PBE0-D3(BJ) predicts that gaseous Hf(NMe2)4 has a Hf-N bond length (central atom to ligand) of 2.037 Å, an IAO partial charge of the central Hf atom of 1.38 e and a central-atom Hf charge from Bader charge analysis of 2.45 e.
ωB97X-D3(BJ) predicts that gaseous Hf(NCO)3⁻ (singlet, anion of: tris(isocyanato)hafnium) has a Hf–N interatomic distance (central atom to ligand) of 2.089 Å and a θ(N–Hf–N) of 120 degrees.
ωB97X-D3(BJ) predicts that the gas-phase reaction Hf(CH3O)3Cp + SiH3NHSiH3 → Hf(N(SiH3)2)(CH3O)3 + CpH (second reactant: a molecular model of an imide bridge; surface modeled: silicon nitride) has a r(Hf–N) for the bond formed in the first product of 2.07 Å, a Mayer bond index for the Hf-N bond formed in the first product of 0.84, a charge on Hf in the first product from Hirshfeld population analysis of 0.85 e, a r_H–C (new bond in product 2) of 1.11 Å and a second-product Mayer bond order for the newly created H–C bond of 0.92.
ωB97X-D3(BJ) predicts that gaseous Hf(NH2) (name: amidohafnium) has a distance between Hf and N of 1.996 Å.